DFT results

Compound, Case, Method, Remark, "E_m (long-range, from the deepest site), q = +2 [eV]"
an O vacancy in amorphous Ga-Zn oxide (Ga:Zn = 5:1), 174-atom sample no. 4, HSE06 (relaxed in HSE06), a learned potential made the glass; not checked against measurements; corrected for the glass's own relaxation, 1.61